According to r2SCAN, O3-NaO<sub>2</sub>Sc has an ε<sub>elec</sub> from r2SCAN of 3.56.
At the r2SCAN level, anti-CdCl2-type Cs<sub>2</sub>O shows an ε<sub>elec</sub> from r2SCAN of 4.10.